Simulation summary

V2Sb (I4/mmm, tetragonal) by DFT-PBEsol → ρ 7.37 g cm⁻³, E_hull (compound itself excluded from the hull) 99 meV/atom, N(E_F) 0.55 per eV per atom
Fe2AlO6 (P321, trigonal), element: Fe by r2SCAN, calibrated → δ_IS(⁵⁷Fe) -0.07 mm/s
CoGa2 (P4/mmm, tetragonal), Ir in dilute solid solution by DFT (r2SCAN) → solution energy of Ir -0.72 eV, solution energy of Ir at the solubility limit 0.53 eV, volume change per Ir solute atom 9.2 Å3, binding energy E_b of the Ir–vacancy pair 0.12 eV
Ca4Zn3Si (Pmm2, orthorhombic), (001) slab by DFT (r2SCAN) → specific surface energy 0.52 J/m^2
Fe4BeSi2B (I4/mcm, tetragonal) by DFT (r2SCAN) → net magnetization 0.00 Bohr magnetons per atom
BaSrAs3 (Pnna, orthorhombic), (101) slab by DFT (r2SCAN) (remark: on (101), N next to Ba and Sr, H to As and Sr) → DFT-r2SCAN reaction barrier for NH3 dissociation starting from the free molecule and clean surface 0.33 eV, NH3 dissociation barrier relative to the adsorbed molecule at the r2SCAN level 1.09 eV, r2SCAN TS energy for NH3 dissociation relative to the gas-phase molecule and clean surface 0.334 eV, E_ads(dissociated NH3, adjacent fragments, r2SCAN) -0.48 eV
NiRh3Cd2 (R-3m), (20-25) surface, no spin by DFT (r2SCAN) → E_vac − E_F 4.45 eV
Ag2PtF6 (R-3, rhombohedral) by r2SCAN+D4 → E_f -1.44 eV/atom
Y3Ga3Si (Imm2, orthorhombic), (001) slab by RPA, on RPBE's structures → E_ads^RPA(CO) -1.02 eV
La2IrGa (Amm2, orthorhombic) by DFT (r2SCAN) → ρ 8.68 g cm⁻³, E_hull (compound itself excluded from the hull) 64 meV/atom, crystal binding energy relative to isolated atoms 5.17 eV/atom, N(E_F) 0.71 per eV per atom
ScPd15Cu4 (P4/mmm, tetragonal), H(i) by DFT (r2SCAN) → single-atom hydrogen binding energy in the host 0.11 eV, ΔV on adding one H atom 2.8 Å3, change in total magnetization of the cell upon insertion of one H atom 0.00 Bohr magnetons
Mg2ZnO3 (I4/mmm) by DFT (r2SCAN) → ρ 4.76 g cm⁻³, E_hull (compound itself excluded from the hull) 32 meV/atom, crystal binding energy relative to isolated atoms 4.73 eV/atom
RbPaO3 (Pm-3m, cubic) by DFT (r2SCAN) → ρ 7.19 g cm⁻³, E_hull (compound itself excluded from the hull) -161 meV/atom, crystal binding energy relative to isolated atoms 6.49 eV/atom
melilite-type Sr2MnSi2O7 by DFT (r2SCAN) → ρ 3.88 g cm⁻³, E_hull (compound itself excluded from the hull) -9 meV/atom, crystal binding energy relative to isolated atoms 6.06 eV/atom
Li2CdGeO4 (Pmn2_1, orthorhombic) by hybrid DFT (HSE06) → bulk modulus K at the HSE06 level 82 GPa, HSE06 shear modulus G 39 GPa, HSE06 Young's modulus 101 GPa
BaAg2Ge2 (I4/mmm, tetragonal) by DFT-PBEsol → ρ 7.48 g cm⁻³, E_hull (compound itself excluded from the hull) -20 meV/atom, N(E_F) 0.35 per eV per atom
Co3Be5 (Im-3m, cubic) by DFT (r2SCAN) → E_f -0.21 eV/atom
Ti3SiC2 MAX phase, face: (0 0 1), rich: C by DFT (r2SCAN) → γ_(001) (most stable termination, C-rich limit) 2.45 J/m^2, work function of the energetically preferred (001) termination in the carbon-rich limit 5.05 eV
Rh6Sn4B (P6_3/mmc, hexagonal) by RPBE (remark: +1.43 eV on another face) → E_ads(H) − E_ads(CO) (RPBE) 1.07 eV
beta-SnS, Cl(i) by the study of a defect (r2SCAN+rVV10, against HSE06's band edges) → energy of formation of the defect with the Fermi energy at the gap centre, in the growth limit that favours it 1.96 eV, midgap interstitial formation energy E_form relative to the elemental phase 0.32 eV
Dy2ThRu (Pnma, orthorhombic) by DFT (r2SCAN) → E_f -0.39 eV/atom
CoPt2 (I41/amd), double counting: fixed, kelvin: 600 by r2SCAN+DMFT at 600 K with a fixed double counting → relative DMFT spectral weight of the magnetic ions at the poorer gap edge (taken as 0 for no gap or a gap set by a wide band) 0.00 %
PdIn31Te16Se32 (P1, triclinic) by hybrid DFT (HSE06) → theoretical band gap 1.02 eV
BaMn2Si2 (I4/mmm) by DFT (r2SCAN) → ρ 4.86 g cm⁻³, E_hull (compound itself excluded from the hull) 35 meV/atom, crystal binding energy relative to isolated atoms 3.96 eV/atom, N(E_F) 0.20 per eV per atom